At the PBE level, the (11-20) facet of PtAg (space group P-6m2) (4.2 Å film) shows a theoretical band gap of 0.00 eV.